Relaxed structures from a DFT study of Co on Ge's site at the Lomer edge dislocation in Ge (Fd-3m)

They can include metastable forms and reference structures, such as a clean host or a free molecule. Learned potentials proposed many of the starting structures, and made any amorphous part.

The defect in the dipole's cell (CoGe559, net moment 1 μB), relaxed in r2SCAN:
560
Lattice="19.962 -20.1924 -2.0262 19.9653 20.1924 1.9898 0 0 16.0607" pbc="T T T"
Ge 20.05 -18.037 -0.016
Ge 18.171 -16.552 -0.017
Ge 22.154 -16.592 -0.02
Ge 20.488 -12.271 -0.018
Ge 24.501 -12.27 -0.023
Ge 16.583 -12.211 -0.015
Ge 12.651 -12.085 -0.012
Ge 10.635 -10.761 -0.01
Ge 14.657 -10.765 -0.014
Ge 18.557 -10.794 -0.017
Ge 22.498 -10.821 -0.022
Ge 26.57 -10.847 -0.026
Ge 8.636 -6.772 -0.008
Ge 12.635 -6.773 -0.013
Ge 16.515 -6.608 -0.016
Ge 20.393 -6.49 -0.021
Ge 24.428 -6.451 -0.025
Ge 28.562 -6.307 -0.027
Ge 32.671 -6.309 -0.028
Ge 10.637 -5.476 -0.009
Ge 6.773 -5.264 -0.005
Ge 14.503 -5.266 -0.013
Ge 18.353 -5.056 -0.019
Ge 22.335 -5.033 -0.022
Ge 26.402 -4.956 -0.025
Ge 34.834 -4.965 -0.027
Ge 30.616 -4.777 -0.028
Ge 9.395 -1.31 -0.009
Ge 11.887 -1.313 -0.01
Ge 5.641 -0.819 -0.002
Ge 15.649 -0.822 -0.018
Ge 1.609 -0.75 0.004
Ge 19.683 -0.746 -0.021
Ge 23.726 -0.693 -0.023
Ge 37.499 -0.696 -0.03
Ge 27.83 -0.553 -0.025
Ge 33.39 -0.554 -0.029
Ge 19.689 -19.447 1.991
Ge 22.335 -15.157 1.988
Ge 18.355 -15.134 1.991
Ge 20.393 -13.7 1.989
Ge 24.425 -13.738 1.984
Ge 16.515 -13.584 1.993
Ge 10.624 -9.424 1.997
Ge 14.653 -9.424 1.993
Ge 18.555 -9.397 1.991
Ge 22.499 -9.367 1.985
Ge 26.572 -9.342 1.982
Ge 30.616 -9.334 1.978
Ge 8.604 -8.101 2
Ge 12.645 -8.103 1.995
Ge 16.581 -7.979 1.992
Ge 20.486 -7.919 1.988
Ge 24.501 -7.919 1.984
Ge 28.587 -7.826 1.98
Ge 10.64 -4.174 1.997
Ge 6.867 -3.902 2.001
Ge 14.415 -3.904 1.994
Ge 18.168 -3.638 1.987
Ge 22.154 -3.598 1.984
Ge 26.271 -3.493 1.982
Ge 34.961 -3.499 1.977
Ge 30.617 -3.24 1.979
Ge 8.869 -2.598 1.999
Ge 12.413 -2.601 1.998
Ge 5.191 -2.213 2.006
Ge 16.094 -2.218 1.991
Ge 20.048 -2.154 1.989
Ge 24.071 -2.11 1.986
Ge 37.16 -2.119 1.974
Ge 28.243 -1.969 1.982
Ge 32.987 -1.973 1.977
Ge 8.277 1.973 2.002
Ge 13.012 1.97 1.993
Ge 4.108 2.112 2.007
Ge 17.182 2.111 1.989
Ge 21.203 2.156 1.985
Ge 25.154 2.221 1.985
Ge 36.063 2.218 1.976
Ge 28.834 2.606 1.98
Ge 32.379 2.601 1.979
Ge 10.643 3.242 1.997
Ge 6.304 3.497 2.002
Ge 14.983 3.494 1.993
Ge 19.098 3.602 1.99
Ge 23.081 3.644 1.989
Ge 26.829 3.91 1.983
Ge 34.383 3.903 1.977
Ge 30.607 4.178 1.98
Ge 8.622 7.829 1.999
Ge 12.674 7.828 1.995
Ge 16.749 7.91 1.984
Ge 20.749 7.926 1.982
Ge 24.643 7.997 1.993
Ge 28.584 8.11 1.984
Ge 10.647 9.336 1.997
Ge 14.687 9.341 1.995
Ge 18.734 9.368 2.014
Ge 22.663 9.426 2.011
Ge 26.575 9.433 1.987
Ge 24.721 13.594 1.992
Ge 16.85 13.732 2.009
Ge 18.956 15.129 2.004
Ge 22.873 15.136 1.987
Ge 20.892 13.629 2.113
Ge 20.051 -18.037 3.998
Ge 18.171 -16.552 3.998
Ge 22.154 -16.591 3.996
Ge 20.488 -12.271 3.997
Ge 24.501 -12.27 3.992
Ge 16.584 -12.212 4
Ge 12.653 -12.086 4.002
Ge 10.638 -10.762 4.003
Ge 14.658 -10.765 4
Ge 18.557 -10.794 3.998
Ge 22.498 -10.821 3.993
Ge 26.57 -10.847 3.989
Ge 8.639 -6.77 4.006
Ge 12.637 -6.772 4.002
Ge 16.515 -6.607 3.999
Ge 20.393 -6.49 3.994
Ge 24.429 -6.451 3.991
Ge 28.563 -6.307 3.987
Ge 32.674 -6.31 3.982
Ge 10.64 -5.475 4.005
Ge 6.776 -5.263 4.009
Ge 14.504 -5.266 4.002
Ge 18.354 -5.056 3.996
Ge 22.336 -5.033 3.993
Ge 26.403 -4.956 3.99
Ge 34.84 -4.968 3.979
Ge 30.618 -4.778 3.985
Ge 9.396 -1.31 4.007
Ge 11.888 -1.313 4.006
Ge 1.61 -0.751 4.013
Ge 5.642 -0.819 4.014
Ge 15.649 -0.821 3.998
Ge 19.684 -0.746 3.995
Ge 23.726 -0.692 3.993
Ge 37.5 -0.696 3.98
Ge 27.831 -0.554 3.99
Ge 33.391 -0.554 3.984
Ge 7.866 0.559 4.01
Ge 13.421 0.554 4.001
Ge 3.763 0.694 4.015
Ge 17.527 0.694 3.997
Ge 21.569 0.749 3.994
Ge 25.603 0.824 3.992
Ge 35.621 0.819 3.982
Ge 29.361 1.316 3.987
Ge 31.854 1.312 3.986
Ge 10.647 4.778 4.005
Ge 6.438 4.959 4.01
Ge 14.854 4.955 4.001
Ge 18.917 5.037 3.996
Ge 22.889 5.062 3.994
Ge 26.739 5.273 3.99
Ge 34.469 5.266 3.984
Ge 30.606 5.479 3.987
Ge 8.594 6.31 4.007
Ge 12.697 6.309 4.003
Ge 16.823 6.452 3.998
Ge 20.854 6.502 3.996
Ge 24.724 6.617 3.994
Ge 28.606 6.777 3.99
Ge 32.604 6.775 3.985
Ge 14.708 10.849 3.999
Ge 26.55 10.776 3.993
Ge 18.898 10.86 3.981
Ge 22.559 10.867 4.001
Ge 16.814 12.236 3.998
Ge 24.602 12.217 3.996
Co 20.747 12.284 4.004
Ge 12.686 12.361 4.003
Ge 23.097 16.543 4.001
Ge 19.114 16.58 4.002
Ge 21.215 18.029 3.998
Ge 20.919 13.633 5.885
Ge 19.686 -19.445 6.007
Ge 22.335 -15.157 6.003
Ge 18.355 -15.134 6.006
Ge 20.393 -13.699 6.004
Ge 24.426 -13.738 5.999
Ge 16.516 -13.584 6.008
Ge 10.638 -9.426 6.012
Ge 14.658 -9.424 6.008
Ge 18.558 -9.398 6.006
Ge 22.5 -9.368 6
Ge 26.573 -9.342 5.997
Ge 30.615 -9.333 5.993
Ge 8.623 -8.103 6.013
Ge 12.653 -8.103 6.01
Ge 16.585 -7.979 6.007
Ge 20.488 -7.919 6.003
Ge 24.502 -7.918 5.998
Ge 28.587 -7.826 5.995
Ge 10.64 -4.175 6.012
Ge 6.866 -3.9 6.016
Ge 14.416 -3.905 6.009
Ge 18.168 -3.638 6.003
Ge 22.154 -3.598 6
Ge 26.272 -3.493 5.997
Ge 34.961 -3.502 5.986
Ge 30.618 -3.241 5.993
Ge 8.87 -2.598 6.014
Ge 12.414 -2.601 6.013
Ge 5.197 -2.205 6.028
Ge 16.095 -2.219 6.006
Ge 20.048 -2.154 6.003
Ge 24.071 -2.11 6.001
Ge 37.161 -2.123 5.98
Ge 28.244 -1.969 5.997
Ge 32.987 -1.974 5.989
Ge 8.279 1.973 6.018
Ge 13.013 1.97 6.009
Ge 4.109 2.112 6.022
Ge 17.183 2.112 6.004
Ge 21.204 2.157 6.001
Ge 25.154 2.221 5.999
Ge 36.064 2.219 5.99
Ge 28.834 2.606 5.994
Ge 32.379 2.601 5.993
Ge 10.643 3.242 6.013
Ge 6.305 3.497 6.017
Ge 14.983 3.494 6.009
Ge 19.099 3.602 6.003
Ge 23.081 3.644 6.001
Ge 26.83 3.91 5.997
Ge 34.383 3.903 5.992
Ge 30.608 4.177 5.994
Ge 8.623 7.829 6.014
Ge 12.676 7.829 6.01
Ge 16.756 7.918 6.006
Ge 20.749 7.928 6.005
Ge 24.646 7.995 5.994
Ge 28.587 8.109 5.995
Ge 10.649 9.336 6.012
Ge 14.689 9.344 6.005
Ge 18.744 9.381 5.972
Ge 22.668 9.422 5.99
Ge 26.579 9.431 5.998
Ge 24.724 13.597 5.996
Ge 16.858 13.73 5.991
Ge 18.969 15.121 5.995
Ge 22.882 15.149 6.024
Ge 20.05 -18.037 8.015
Ge 18.17 -16.552 8.013
Ge 22.154 -16.591 8.011
Ge 20.489 -12.271 8.012
Ge 24.502 -12.27 8.007
Ge 16.585 -12.212 8.015
Ge 12.655 -12.087 8.018
Ge 10.641 -10.763 8.019
Ge 14.66 -10.765 8.016
Ge 18.558 -10.794 8.013
Ge 22.499 -10.821 8.008
Ge 26.571 -10.847 8.004
Ge 8.639 -6.772 8.021
Ge 12.637 -6.772 8.017
Ge 16.516 -6.608 8.014
Ge 20.393 -6.49 8.009
Ge 24.428 -6.45 8.006
Ge 28.562 -6.306 8.003
Ge 32.667 -6.308 7.999
Ge 10.639 -5.476 8.02
Ge 6.775 -5.263 8.023
Ge 14.504 -5.266 8.017
Ge 18.354 -5.057 8.011
Ge 22.335 -5.033 8.008
Ge 26.402 -4.955 8.005
Ge 34.826 -4.959 7.997
Ge 30.614 -4.776 8.001
Ge 9.397 -1.31 8.022
Ge 11.888 -1.313 8.02
Ge 5.645 -0.815 8.033
Ge 15.649 -0.822 8.013
Ge 1.608 -0.746 8.031
Ge 19.684 -0.746 8.011
Ge 23.726 -0.693 8.008
Ge 37.502 -0.701 7.994
Ge 27.831 -0.554 8.004
Ge 33.39 -0.557 7.998
Ge 7.87 0.561 8.028
Ge 13.421 0.554 8.017
Ge 3.764 0.695 8.031
Ge 17.527 0.694 8.012
Ge 21.57 0.748 8.008
Ge 25.603 0.824 8.007
Ge 35.621 0.816 7.993
Ge 29.362 1.315 8.001
Ge 31.856 1.311 8
Ge 10.648 4.778 8.02
Ge 6.438 4.96 8.025
Ge 14.854 4.956 8.017
Ge 18.915 5.035 8.011
Ge 22.891 5.06 8.008
Ge 26.738 5.276 8.001
Ge 34.47 5.265 7.999
Ge 30.606 5.48 8.001
Ge 8.595 6.31 8.022
Ge 12.698 6.311 8.018
Ge 16.825 6.452 8.013
Ge 20.855 6.495 8.01
Ge 24.723 6.619 8.006
Ge 28.607 6.778 8.003
Ge 32.605 6.775 7.999
Ge 18.771 10.824 7.992
Ge 22.675 10.801 8.009
Ge 26.58 10.772 8.005
Ge 14.696 10.851 8.012
Ge 24.653 12.217 8.001
Ge 16.767 12.272 8.005
Ge 20.764 12.304 7.978
Ge 12.68 12.365 8.017
Ge 19.119 16.576 8.003
Ge 23.098 16.565 8.02
Ge 21.21 18.038 8.014
Ge 19.686 -19.445 10.023
Ge 22.335 -15.156 10.019
Ge 18.355 -15.134 10.022
Ge 20.393 -13.7 10.018
Ge 24.426 -13.737 10.014
Ge 16.516 -13.584 10.023
Ge 10.638 -9.426 10.027
Ge 14.659 -9.425 10.023
Ge 18.558 -9.398 10.021
Ge 22.5 -9.368 10.015
Ge 26.573 -9.342 10.012
Ge 30.613 -9.333 10.009
Ge 8.625 -8.102 10.03
Ge 12.654 -8.103 10.026
Ge 16.585 -7.98 10.022
Ge 20.488 -7.919 10.018
Ge 24.502 -7.918 10.014
Ge 28.586 -7.825 10.011
Ge 10.639 -4.175 10.028
Ge 6.866 -3.904 10.032
Ge 14.416 -3.905 10.024
Ge 18.168 -3.639 10.018
Ge 22.154 -3.598 10.015
Ge 26.271 -3.492 10.012
Ge 34.955 -3.498 10.007
Ge 30.615 -3.239 10.009
Ge 8.868 -2.598 10.029
Ge 12.413 -2.603 10.027
Ge 5.191 -2.215 10.037
Ge 16.094 -2.219 10.021
Ge 20.048 -2.154 10.018
Ge 24.071 -2.11 10.016
Ge 37.151 -2.112 10.005
Ge 28.242 -1.968 10.013
Ge 32.983 -1.972 10.007
Ge 8.281 1.976 10.033
Ge 13.013 1.969 10.025
Ge 4.109 2.114 10.038
Ge 17.183 2.111 10.019
Ge 21.204 2.156 10.015
Ge 25.154 2.221 10.014
Ge 36.066 2.213 10.006
Ge 28.834 2.606 10.007
Ge 32.38 2.599 10.009
Ge 10.645 3.244 10.029
Ge 6.306 3.498 10.032
Ge 14.984 3.494 10.025
Ge 19.099 3.601 10.02
Ge 23.082 3.644 10.017
Ge 26.83 3.91 10.011
Ge 34.385 3.899 10.006
Ge 30.609 4.177 10.008
Ge 8.624 7.83 10.029
Ge 12.676 7.83 10.025
Ge 16.757 7.923 10.018
Ge 20.761 7.923 10.016
Ge 24.659 7.986 10.016
Ge 28.591 8.107 10.011
Ge 10.649 9.337 10.027
Ge 14.688 9.347 10.021
Ge 18.756 9.379 10.01
Ge 22.687 9.405 10.018
Ge 26.587 9.43 10.013
Ge 24.73 13.584 10.012
Ge 16.836 13.735 10.018
Ge 20.863 13.699 10.015
Ge 22.896 15.14 10.021
Ge 18.924 15.158 10.02
Ge 20.05 -18.037 12.031
Ge 18.17 -16.552 12.029
Ge 22.154 -16.591 12.025
Ge 20.488 -12.271 12.027
Ge 24.502 -12.27 12.022
Ge 16.585 -12.212 12.031
Ge 12.655 -12.088 12.032
Ge 10.641 -10.764 12.034
Ge 14.66 -10.766 12.031
Ge 18.558 -10.794 12.029
Ge 22.498 -10.821 12.023
Ge 26.57 -10.847 12.02
Ge 8.639 -6.773 12.038
Ge 12.636 -6.773 12.033
Ge 16.515 -6.608 12.03
Ge 20.393 -6.491 12.025
Ge 24.428 -6.451 12.021
Ge 28.561 -6.306 12.018
Ge 32.666 -6.308 12.017
Ge 10.638 -5.476 12.036
Ge 6.775 -5.264 12.041
Ge 14.503 -5.266 12.032
Ge 18.353 -5.057 12.027
Ge 22.335 -5.033 12.023
Ge 26.402 -4.956 12.02
Ge 34.825 -4.959 12.016
Ge 30.614 -4.776 12.017
Ge 9.396 -1.311 12.036
Ge 11.887 -1.315 12.035
Ge 5.642 -0.818 12.043
Ge 15.649 -0.823 12.027
Ge 1.609 -0.746 12.047
Ge 19.684 -0.746 12.025
Ge 23.726 -0.692 12.023
Ge 37.5 -0.7 12.017
Ge 27.83 -0.552 12.02
Ge 33.389 -0.555 12.016
Ge 7.868 0.56 12.039
Ge 13.42 0.552 12.032
Ge 3.764 0.696 12.045
Ge 17.527 0.693 12.027
Ge 21.57 0.749 12.024
Ge 25.603 0.826 12.023
Ge 35.62 0.818 12.016
Ge 29.36 1.318 12.017
Ge 31.854 1.313 12.018
Ge 10.649 4.779 12.036
Ge 6.438 4.96 12.04
Ge 14.856 4.958 12.03
Ge 18.917 5.035 12.026
Ge 22.894 5.06 12.024
Ge 26.743 5.27 12.02
Ge 34.471 5.263 12.014
Ge 30.607 5.478 12.017
Ge 8.595 6.311 12.037
Ge 12.698 6.311 12.033
Ge 16.828 6.457 12.028
Ge 20.856 6.496 12.027
Ge 24.731 6.613 12.024
Ge 28.609 6.776 12.019
Ge 32.607 6.773 12.014
Ge 14.691 10.849 12.031
Ge 18.757 10.821 12.027
Ge 22.687 10.797 12.027
Ge 26.583 10.769 12.021
Ge 24.659 12.217 12.024
Ge 16.758 12.275 12.03
Ge 20.762 12.278 12.031
Ge 12.677 12.366 12.034
Ge 19.106 16.591 12.031
Ge 23.086 16.552 12.032
Ge 21.207 18.038 12.029
Ge 19.688 -19.447 14.038
Ge 22.335 -15.157 14.034
Ge 18.354 -15.133 14.037
Ge 20.393 -13.7 14.034
Ge 24.425 -13.738 14.03
Ge 16.515 -13.584 14.039
Ge 10.637 -9.427 14.042
Ge 14.658 -9.425 14.038
Ge 18.557 -9.398 14.036
Ge 22.499 -9.368 14.031
Ge 26.572 -9.342 14.027
Ge 30.613 -9.333 14.025
Ge 8.623 -8.104 14.046
Ge 12.652 -8.104 14.041
Ge 16.584 -7.98 14.038
Ge 20.487 -7.919 14.033
Ge 24.501 -7.919 14.029
Ge 28.586 -7.826 14.026
Ge 10.637 -4.175 14.043
Ge 6.864 -3.901 14.048
Ge 14.414 -3.905 14.039
Ge 18.168 -3.639 14.033
Ge 22.154 -3.599 14.03
Ge 26.271 -3.493 14.027
Ge 34.958 -3.5 14.027
Ge 30.616 -3.24 14.025
Ge 8.868 -2.598 14.044
Ge 12.412 -2.602 14.043
Ge 5.192 -2.211 14.049
Ge 16.094 -2.219 14.037
Ge 20.048 -2.154 14.034
Ge 24.071 -2.11 14.031
Ge 37.157 -2.12 14.028
Ge 28.242 -1.968 14.028
Ge 32.986 -1.973 14.024
Ge 8.278 1.973 14.047
Ge 13.011 1.968 14.037
Ge 17.182 2.111 14.033
Ge 21.204 2.156 14.031
Ge 25.154 2.221 14.03
Ge 36.063 2.219 14.023
Ge 28.834 2.607 14.027
Ge 32.379 2.601 14.026
Ge 10.643 3.242 14.043
Ge 6.304 3.497 14.047
Ge 14.982 3.492 14.037
Ge 19.099 3.6 14.035
Ge 23.082 3.643 14.033
Ge 26.829 3.911 14.031
Ge 34.382 3.904 14.023
Ge 30.607 4.179 14.026
Ge 8.623 7.829 14.045
Ge 12.676 7.829 14.041
Ge 16.756 7.921 14.038
Ge 20.761 7.922 14.035
Ge 24.658 7.986 14.032
Ge 28.591 8.107 14.026
Ge 10.649 9.337 14.043
Ge 14.687 9.347 14.041
Ge 18.754 9.377 14.043
Ge 22.686 9.406 14.039
Ge 26.586 9.43 14.031
Ge 24.73 13.583 14.036
Ge 16.835 13.735 14.044
Ge 20.861 13.698 14.047
Ge 22.894 15.138 14.042
Ge 18.923 15.159 14.04
Ge 4.108 2.113 14.053
Ge 13.421 0.554 16.047
Ge 17.527 0.694 16.043
Ge 21.57 0.748 16.04
Ge 25.602 0.824 16.039
Ge 35.621 0.819 16.028
Ge 29.361 1.316 16.033
Ge 31.854 1.312 16.033
Ge 10.647 4.777 16.05
Ge 14.851 4.952 16.042
Ge 18.915 5.034 16.04
Ge 22.892 5.06 16.04
Ge 26.736 5.276 16.039
Ge 34.468 5.266 16.031
Ge 30.604 5.48 16.034
Ge 12.696 6.309 16.048
Ge 16.821 6.447 16.041
Ge 20.855 6.493 16.043
Ge 24.722 6.621 16.044
Ge 28.605 6.779 16.036
Ge 32.603 6.776 16.031
Ge 14.694 10.85 16.05
Ge 22.674 10.8 16.048
Ge 26.579 10.771 16.038
Ge 24.651 12.216 16.048
Ge 23.09 16.557 16.048
Ge 21.208 18.037 16.044
Ge 7.865 0.559 16.055
Ge 3.762 0.694 16.059
Ge 6.437 4.959 16.055
Ge 8.594 6.31 16.052
Ge 18.766 10.818 16.06
Ge 16.765 12.271 16.055
Ge 20.758 12.299 16.083
Ge 12.679 12.365 16.051
Ge 19.115 16.579 16.056
